Calculated properties

Within r2SCAN, CaMnSbO$_{6}$ (#163) is found to have a spin-wave stiffness of 475 meV Å² and an exchange stiffness parameter of 3.4 pJ/m.

Electrons in W3Te2Se4 (P-6m2) was studied in HSE06 with spin–orbit coupling, where its peak relaxation-time-normalized power factor at 300 K equals 11 ×10¹⁰ W/(m K² s), its peak relaxation-time-normalized power factor at 600 K equals 29 ×10¹⁰ W/(m K² s) and its peak relaxation-time-normalized power factor at 900 K equals 50 ×10¹⁰ W/(m K² s).

Within r²SCAN+rVV10 with HSE06 band edges, Pm on Pb's site in beta-PbO (Pbcm) (in the growth that favours it most) is found to have a formation energy (charge +1, Fermi level at VBM) of -0.55 eV.

bismuth(0001) in contact with boron oxide (01$\bar{1}$1) was studied in r²SCAN+rVV10, where its interfacial distance equals 2.94 Å.

Within r²SCAN+rVV10, Ca(H$_{2}$SO$_{4}$)$_{2}$(HSO$_{4}$)$_{2}$ (#2) is found to have a one-dimensional r.m.s. amplitude of vibration of calcium atoms at 0 K of 0.054 Å, a one-dimensional r.m.s. amplitude of vibration of hydrogen atoms at 0 K of 0.134 Å, a one-dimensional r.m.s. amplitude of vibration of sulfur atoms at 0 K of 0.053 Å and a one-dimensional r.m.s. amplitude of vibration of oxygen atoms at 0 K of 0.075 Å.

Within r²SCAN+rVV10, Pd$_{2}$PtBi$_{4}$ (#12) is found to have a main component V$_{zz}$ of the EFG tensor at Pt of -6.87 ×10²¹ V/m² and a η of the EFG at Pt of 0.56.

Within r²SCAN with spin–orbit coupling, Co2RhSi2 (P4/mbm) is found to have a local orbital moment on Co for spin quantisation along the c axis of 0.013 Bohr magnetons and an orbital magnetic moment of cobalt with spins along the a axis of 0.014 Bohr magnetons.

The 197Au Mössbauer spectrum of CsCdAuTe2 (Cmme) was studied in r²SCAN+rVV10, where its quadrupole splitting ΔE$_{Q}$ of Au equals -4.96 mm/s, its main component V$_{zz}$ of the EFG tensor at Au equals -45.9 ×10²¹ V/m² and its η of the EFG at Au equals 0.35.

Substitutional N on the S site (NS) in Ag$_{2}$GeTeS$_{2}$ (#44) was studied in HSE06, where its (0/1-) defect level above the top of the valence band equals 0.23 eV and its (0/1-) defect level below the bottom of the conduction band equals 0.75 eV.

Y2RuPt (P4/mmm) was studied in r2SCAN, where its main component V$_{zz}$ of the EFG tensor at Pt equals 15.1 ×10²¹ V/m² and its η of the EFG at Pt equals 0.00.

CrTiO$_{3}$ (#1) was studied in r²SCAN+U, where its one-dimensional r.m.s. amplitude of vibration of chromium atoms at 0 K equals 0.036 Å, its one-dimensional r.m.s. amplitude of vibration of titanium atoms at 0 K equals 0.038 Å and its one-dimensional r.m.s. amplitude of vibration of oxygen atoms at 0 K equals 0.051 Å.

Ti3VFe2 (P4/mmm) was studied in r2SCAN, where its energy above the convex hull equals 9 meV per atom, its total density of states (TDOS) at E$_{F}$ equals 0.44 per eV per atom, its band value of the electronic specific heat coefficient equals 6.24 mJ/(mol K²) and its ρ$_{calc}$ equals 6.03 g/cm^3.

zinc oxide (000$\bar{1}$) with a niobium nitride overlayer was studied in r2SCAN, where its energy per unit interface area equals -0.82 J/m².

Within r2SCAN, Li$_{4}$Sr$_{3}$Si$_{2}$N$_{6}$ (#12) is found to have an electron polaron mass of 1.9 m0.

Within HSE06 with spin–orbit coupling, free carriers (electrons) in high-pressure orthorhombic FeP$_{4}$ is found to have a Seebeck coefficient α for a doping density of 1e+18/cm³ at 600 K of -632 μV/K, a Seebeck coefficient α for a doping density of 1e+19/cm³ at 600 K of -435 μV/K, a Seebeck coefficient α for a doping density of 1e+20/cm³ at 600 K of -252 μV/K and a Seebeck coefficient α for a doping density of 1e+21/cm³ at 600 K of -125 μV/K.

Cu2MnSnTe3S (Cm) was studied in r²SCAN+rVV10, where its one-dimensional r.m.s. amplitude of vibration of copper atoms at 298 K equals 0.138 Å, its one-dimensional r.m.s. amplitude of vibration of manganese atoms at 298 K equals 0.126 Å, its one-dimensional r.m.s. amplitude of vibration of tin atoms at 298 K equals 0.110 Å, its one-dimensional r.m.s. amplitude of vibration of tellurium atoms at 298 K equals 0.112 Å and its one-dimensional r.m.s. amplitude of vibration of sulfur atoms at 298 K equals 0.112 Å.